Calculated properties

| formula | space group | functional | formation energy per atom [eV/atom] |
|---|---|---|---|
| Ge2PtSe2S4 | No. 8 | r2SCAN+rVV10 | -0.40 |